* Ge$_5$Se$_4$S (C2/m): r2SCAN+rVV10 ΔH$_f$ -0.24 eV per atom
* Cu$_4$VO$_4$ (P-1): r2SCAN+U ΔH$_f$ -1.13 eV per atom
* HgMn$_3$Te$_4$ (P-4m2): r2SCAN+rVV10 ΔH$_f$ -0.44 eV per atom
* AgRuS$_3$ (P2$_1$/c): r2SCAN+rVV10 ΔH$_f$ -0.44 eV per atom
* MnWO₄(SeO₃) (P2₁/c): HSE06+D3 ΔH$_f$ -1.47 eV per atom
* ZrFeBi (F-43m): PBEsol ΔH$_f$ -0.18 eV per atom
* YMn₂GaGe (I4mm): r2SCAN ΔH$_f$ -0.56 eV per atom
* HfZn$_2$ (P6/mmm): r2SCAN ΔH$_f$ -0.28 eV per atom
* CaCdTe$_2$ (P-42$_1$m): r2SCAN ΔH$_f$ -1.14 eV per atom
* ZrZnBi$_2$ (Pnma): r2SCAN+rVV10 ΔH$_f$ -0.23 eV per atom
* AgSbTe$_3$ (P2$_1$/m): r2SCAN+rVV10 ΔH$_f$ -0.08 eV per atom
* Tl$_2$MoO$_6$ (I4$_1$/a): r2SCAN ΔH$_f$ -1.33 eV per atom
* CaY$_3$Co$_4$C$_4$ (P-42m): r2SCAN ΔH$_f$ -0.26 eV per atom
* Mn3Au (P4/mmm): r2SCAN ΔH$_f$ -0.23 eV per atom
* Ba$_3$SrO$_3$ (Pm-3m): r2SCAN ΔH$_f$ -2.30 eV per atom
* Ni$_6$Ir (C2/m): r2SCAN ΔH$_f$ -0.01 eV per atom
* ScHf(CN$_2$)$_2$N (P3c1): r2SCAN+rVV10 ΔH$_f$ -1.01 eV per atom
* CsSrBr$_3$ (Pnma): r2SCAN ΔH$_f$ -2.29 eV per atom
* Fe4VSe5 (C2/m): r2SCAN+rVV10 ΔH$_f$ -0.32 eV per atom
* Ta5AuC4 (P63/mmc): r2SCAN ΔH$_f$ -0.61 eV per atom
* B3 TiN: r2SCAN ΔH$_f$ -1.63 eV per atom; vs expt.: TiN (NaCl type, Fm-3m): formation enthalpy = -336 kJ/mol (298 K)
* PdCu$_2$Sb$_2$ (P2$_1$/m): r2SCAN+rVV10 ΔH$_f$ -0.14 eV per atom
* NiPd$_3$Cu$_2$ (P-3m1): r2SCAN ΔH$_f$ -0.07 eV per atom
* Ni$_2$CoS$_6$ (P-3): r2SCAN ΔH$_f$ -0.43 eV per atom